Simulation summary

crystal, case, functional, remark, A_iso(⁴⁷Ti) [MHz], "titanium-47 axial hyperfine parameter b, defined by A∥ = a + 2b [MHz]"
anatase O2Ti, "point defect Cu_Ti, charge -1, spin 1, about D2d symmetry, nucleus: Ti with 6 O at 1.87 to 1.98 Å, 3.74 Å from the atom with the most spin, mean of 4 alike", DD-PBE0 on HSE06 geometries, hardly checked against measurements for such a metal, -1.83, -0.49